Ca2FeGaO5 [Ima2] by r2SCAN+U → ρ 4.28 g cm⁻³, formation energy with respect to competing phases -9 meV atom⁻¹
RbKFe4O8 [P312] by r2SCAN+U → V/N 17 Å^3/atom
CaOs2 [P6_3/mmc] by r²SCAN → magnetic moment per atom 0.0 μB/atom
CrVO3 [R3c] by GGA-PBE → E_form -2.1 eV per atom
NaTh2Te6 [Immm] by r2SCAN+rVV10 → V/N 34 Å^3/atom
CsYO2 [P63/mmc] by HSE → calculated energy band gap 4.2 eV
FeSbS3 [Pm] by r2SCAN+rVV10 → E_form -0.3 eV per atom
UTc2 [Cmcm] by r²SCAN → magnetic moment per atom 0.6 μB/atom
CsAc2CuSe4 [P2_1/m] by r2SCAN+rVV10 → ρ 6.08 g cm⁻³, formation energy with respect to competing phases 92 meV atom⁻¹, cohesive energy 4.67 eV per atom
Sr2ScTaO6 [P21/c] by HSE → calculated energy band gap 5.1 eV
Ta3Co2Si [Fd-3m] by r²SCAN → ρ 13.39 g cm⁻³, formation energy with respect to competing phases 71 meV atom⁻¹, cohesive energy 6.70 eV per atom, DOS at E_F 0.74 per eV per atom
Ag2F5 [C2/m] by r²SCAN → ρ 4.53 g cm⁻³, formation energy with respect to competing phases 5 meV atom⁻¹, cohesive energy 2.69 eV per atom